DFT results

Calculations on a Ga atom (neighbours O at 1.83, 1.87, 1.90 and 1.99 Å; nearest metal Ga at 2.92 Å; 2.13 Å from the defect) at an O vacancy (charge +1; the missing O was bonded to 3 Ga; nearest metals Ga at 1.9 Å, Ga at 2.1 Å, Ga at 2.9 Å, Ga at 3.0 Å and Zn at 3.5 Å) in amorphous Ga-Zn-O with Ga:Zn = 5:1 with LAK on r2SCAN geometries (remark: not checked against measurements; a learned potential made the glass; the isotropic part lacks core polarization; this form is never the stable one in HSE06) yield a ⁶⁹Ga isotropic HFC constant of 254 MHz, a principal value of A(⁶⁹Ga) with the smallest magnitude of 234 MHz, an intermediate-magnitude principal value of the ⁶⁹Ga hyperfine tensor of 236 MHz and a ⁶⁹Ga hyperfine principal value (largest in magnitude) of 292 MHz.

Calculations on NH3 adsorbed on Ru(0001) precovered with 1.9 (MeCp) per nm² (1.59 nm² cell) with optB88-vdW//rev-vdW-DF2 (remark: the same calculation in rev-vdW-DF2 missed its lab check on clean surfaces) yield an E_ads (negative if bound) of -0.85 eV.

Calculations on an O atom (bonded to 4 In; 3.56 Å from the defect) at an O vacancy holding two H (charge 0; as two H on metals; the missing O was bonded to 4 In; nearest metals In at 2.1 Å, In at 2.3 Å, In at 2.4 Å, In at 2.8 Å and Zn at 3.7 Å) in amorphous In-Zn-O with In:Zn = 2:1 with HSE06 on r2SCAN geometries (remark: such values missed their lab check; a learned potential made the glass) yield a nuclear quadrupole coupling constant C_Q of ¹⁷O of 2.96 MHz.

With harmonic transition-state theory on RPBE//rev-vdW-DF2, we obtain for the reaction C2H6* → 2 CH3* on Al/Cu-terminated θ-CuAl2(101) a base-10 logarithm of the per-site reverse rate constant in s⁻¹ at 300 °C and unit coverages of -6.2 and a reactive sticking coefficient at 300 °C (log10) of -22.6.

With DD-r2SCAN, we obtain for a Cu substitutional on Ge in rutile GeO2 (space group P42/mnm) (net magnetization 3 μB (q = 0), 2 μB (q = -1)) (remark: such values missed their lab check) a vertical emission energy for radiative electron capture at charge state 0 of 2.71 eV and a vertical photoionization energy for hole emission from charge state 0 of 2.29 eV.

With PBEsol on r2SCAN geometries, we obtain for the recoil ejection of H from the surface of Si(110), with one H on each top Si atom, then modified (added HCl: 3.2 per nm²) (kick along the outward normal to the H atom, which has 1 H-Si bond to the surface and lies 0.97 Å below the highest atom, 1.25 nm² cell at 0 K) (remark: the same calculation in r2SCAN missed its lab check on differences between elements' cohesive energies) a frozen-geometry removal energy E_rem of neutral H of 3.73 eV.

With DFT-r2SCAN, we obtain for an O atom (bonded to 3 Ga; 3.13 Å from the defect) at interstitial H (charge +1; as a hydroxyl; nearest metals Ga at 2.3 Å, Zn at 2.6 Å, Zn at 2.6 Å, Ga at 3.0 Å and Zn at 3.3 Å) in amorphous Ga-Zn-O with Ga:Zn = 2:1 (remark: such values missed their lab check; a learned potential made the glass) a nuclear quadrupole coupling constant C_Q of ¹⁷O of 5.96 MHz and an EFG asymmetry parameter η of 0.61.

Calculations on R-3c α-Ga2O3 with 1.56% Si_Ga (Si concentration 6.5×10²⁰ cm⁻³) (periodic neutral impurities, r2SCAN lattice of the undoped host, spin-orbit coupling neglected) with DFT-r2SCAN (remark: not checked against measurements) yield a ΔE_VBM (doped minus undoped, host cores aligned) of -0.009 eV, an unfolded weight at the valence band edge Ev of 98 %, a Si contribution to the valence band maximum of 0.0 %, a ΔE_CBM (doped minus undoped, host cores aligned) of -0.039 eV, a fraction of spectral weight preserved at the conduction band edge of 100 % and a percentage contribution of silicon to the conduction band minimum (CBM) of 0.5 %.

With rev-vdW-DF2, we obtain for the band of the O-H stretch of weakly hydrogen-bonded OH bonded to Si (the lower in wavenumber of 2 such; 3 modes per cell) at the reacting site before the step O-H* + Si(nPr)(OMe)3 → O-Si(OMe)3* + C3H8 on hydroxylated α-cristobalite SiO2(101) (single silanols, 4.9 OH/nm²) (1.6 nm² supercell) (remark: not checked against measurements) an infrared intensity per cell for polarization perpendicular to the surface of 49 km/mol.

With PBEsol ΔSCF on r2SCAN geometries, we obtain for an O atom (bonded to 3 Hf at 2.09 to 2.16 Å and 1 Ti at 2.32 Å; bonded to the added Ti; 4.3 Å into the monoclinic HfO2(010) from the electrode's outer plane) at Ti on Hf's site (3.2 Å into the monoclinic HfO2(010) from the electrode's outer plane) in a stack of metal-insulator-metal stack (monoclinic HfO2(010), Mo(110) electrodes, O excess of 5.6 atoms/nm²) (remark: atoms' shifts narrowly missed their lab check; one small model of the interface; the oxide's binding energies are probably too high) an O 1s core-electron binding energy (CEBE) from the Fermi level, with one-line calibration to experiment of 530.98 eV.

Calculations on Si–Ge scission in SiGe by F⁻(aq) with NH4⁺(aq) (cluster model: SiH2(OH)-GeH3) (associative route in 1 M pre-associated etchant with 3 extra explicit solvent waters) with ωB97M-V/SMD//B3LYP-D4 (remark: this method missed its lab check) yield a ΔEel(separated reactants → product complex) of -110.3 kJ mol⁻¹.

Calculations on Zn2SnO4 (P4122):W_Zn 12.5%, 3.1×10²¹ cm⁻³ (neutral dopant in a periodic supercell, site coordinated by 6 O, undoped r2SCAN lattice parameters, site symmetry 2, without SOC) with HSE06 on r2SCAN geometries (remark: not checked against measurements; the valence band edge is ill-defined) yield a calculated center of gravity of the majority-spin in-gap impurity band relative to the valence-band maximum of 2.64 eV, a calculated low-energy edge of the spin-majority impurity band (IB) in the forbidden gap, measured from the VB top of 2.37 eV, a calculated top of the majority-spin in-gap impurity band relative to the VBM of 2.79 eV, an occupation of the spin-up (majority) impurity band in the bandgap of 100 %, a W contribution to the majority-spin impurity band in the band gap of 78 % and a weight of the majority-spin in-gap impurity band on the neighbors of W of 11 %.

With PW6B95-D3(BJ)//ωB97X-D3(BJ), we obtain for the reactant complex of the gas-phase protolysis Co(tmeda)Cl2 + HN(CH3)2 → Co(N(CH3)2)(tmeda)Cl + HCl (quartet; tmeda: tetramethylethylenediamine) (remark: not checked against measurements) a ΔH_298 with respect to the isolated reactants of -62.8 kJ mol⁻¹.

Calculations on diffusion of Cl along the Mo(110)–TaN(0001) coincidence boundary, with Ta-terminated WC-type TaN (15:14 coincidence cell, rotation angle 0.4°, TaN strained by 1.4% and -0.7%) with DFT-r2SCAN (remark: this method missed its lab check; an idealized interface) yield a diffusion barrier of the Cl interstitial or interstitialcy along [-111] of 2.46 eV and a diffusion barrier of the Cl interstitial or interstitialcy along [1-12] of 2.38 eV.

With TASK, we obtain for N_O near the a-SiO2/a-InGaZnO4 interface (at a depth of 1.3 Å in amorphous InGaZnO4 from interface 1, with 1 Ga and 2 In nearest neighbors) (remark: one site in one model; the same calculation in HSE06 missed its lab check) a trap energy ET − EV for the 0/-1 transition, with respect to the a-InGaZnO4 valence band of 1.32 eV.

Calculations on the reaction of SnClI with HI to form SnI2 and HCl in the gas phase with transition-state theory with Eckart tunneling on ωB97M-V//ωB97X-D3(BJ) (remark: this method missed its lab check on rates; overstated, as the saddle lies below the reactants) yield a base-10 logarithm of the high-pressure-limit probability of reaction per collision at 100 °C of -3.8, a base-10 logarithm of the high-pressure-limit probability of reaction per collision at 200 °C of -3.9, a base-10 logarithm of the high-pressure-limit probability of reaction per collision at 300 °C of -3.9 and a base-10 logarithm of the high-pressure-limit probability of reaction per collision at 400 °C of -3.9.

Calculations on the aqueous reaction Si(NH2)2F-NHSiH3 + OH⁻ (Si–N scission, SiN_x cluster model) (associative alternative to the lowest reaction path identified, at 1 M etchant with 6 more explicit waters) with r2SCAN-D4/SMD//B3LYP-D4 (remark: this method missed its lab check; ωB97M-V's Si-N barriers are far below those from measured etch rates) yield a largest free energy barrier at 25 °C measured from the reactants or any preceding minimum of 43.6 kJ mol⁻¹.

Calculations on an ordered monolayer of the sulfonic acid C18H38O3S (R-SO3H → RSO3* + H*, R = octadecyl, H* on a surface anion) on pristine (0001) surface of hexagonal La2O3 (packing density 2.99 molecules/nm², 2 per supercell) with r2SCAN+rVV10 on rev-vdW-DF2 geometries (remark: not checked against measurements; includes a rearrangement of the surface) yield an average reaction energy per adsorbate (uncoated surface and gas as reference, negative = favourable) of -4.34 eV.

With one-shot HSE06 on r2SCAN+rVV10 orbitals and geometries, we obtain for an unsupported 8-cation-layer ZrO2 (101) slab cleaved from the tetragonal P42/nmc phase (4 oxygen per 45 Å² of each face exchanged for 2 fluorine apiece, indices for lattice parameters 3.6, 3.6 and 5.2 Å) (remark: not checked against measurements; it may have no barrier to the lower form; only metastable; the k-mesh can miss a band edge) an EEA on the low-vacuum-level side of the slab of 3.53 eV.

With DD-PBE0 on HSE06 geometries, we obtain for a defect pair of a C-on-Si antisite defect and a missing Si atom in 3C-SiC (space group F-43m) (3C polytype, charge -1, spin 3/2, about Cs symmetry, nucleus: Si with 4 C at 1.83 to 1.94 Å, 3.51 Å from the atom with the most spin, mean of 2 alike) a net spin within the atom's Voronoi cell of 0.008 electrons.

With PBEsol on r2SCAN geometries, we obtain for the recoil ejection of AlCl2 from the surface of rearranged form of amorphous Al2O3 with OH, then modified (OH replaced by Cl: 5.4 per nm²) (kick along the outward normal to the group AlCl2 as a whole, which has 2 Al-O bonds to the surface and whose Al lies 1.77 Å below the highest atom, 1.11 nm² cell at 0 K) (remark: not checked against measurements; a learned potential made the glass) a single-point removal energy of neutral AlCl2 with no geometry optimization of 7.67 eV.

Calculations on a Re substitutional on Al in GaAl7N8 (space group Cm) (ordered compound, not a random alloy, Wyckoff site 4b, 4 × N at d_avg = 1.89 Å) with DFT-r2SCAN yield a Re–N nearest-neighbour bond length for charge -2 of 1.79 Å and a displacement of Re from the lattice site in charge state -2 of 0.63 Å.

Calculations on vacancy-mediated migration of Bi in NbSi2 (space group P6222) (Si-site species + V_Si pair, chemical-potential range cut off by elemental precipitation or spontaneous vacancies, stability against other compounds not imposed) with DFT-r2SCAN (remark: this method missed its lab check; diffusion in real samples may be far faster) yield a diffusion activation energy at the equilibrium vacancy concentration under Nb-rich conditions of 2.01 eV and a diffusion activation energy at the equilibrium vacancy concentration under Si-rich conditions of 2.81 eV.

With DFT-PBEsol, we obtain for the band of the Ga-O stretch of OH bonded to Ga (mixed with the bend of OH bonded to two Zn; the lower in wavenumber of 2 such; one mode per cell) at the reacting site before the step O-HfCl3* + H2O → O-HfCl2(OH)* + HCl (earlier: HfCl4 binds at O-H and loses Cl as HCl) on amorphous InGaZnO4 with a surface OH density of 6.9 nm⁻² (1.2 nm² supercell) (remark: such values missed their lab check in r2SCAN+rVV10; one small patch, and a learned potential made the glass; other bonds also changed, which the equation doesn't show) a band position (harmonic approximation) of 603 cm-1.